Calculated properties

| Compound | Symmetry | Method | ΔEf [eV/atom] |
|---|---|---|---|
| NiPdTl12 | No. 139 | MACE-MPA-0 (machine-learned potential) | 0.04 |
| ordered In0.125Ga0.125Al0.75P0.5As0.5 | No. 44 | PET-OMat-S+D3(BJ) (machine-learned potential) | -0.42 |
| ZrPtSi | No. 62 | PET-OMat-S (machine-learned potential) | -1.17 |
| PbSnSTe | No. 25 | PET-OMAD-S (machine-learned potential) | -0.38 |